Simulation summary

r2SCAN gives U₂TiO₆ (Ccce, no. 68) an average discharge voltage to a 0.05 V cutoff vs. Li metal of 0.33 V, a specific capacity for lithium down to 0.05 V of 519 mAh/g and a volume change on Li uptake down to 0.05 V of 73 %.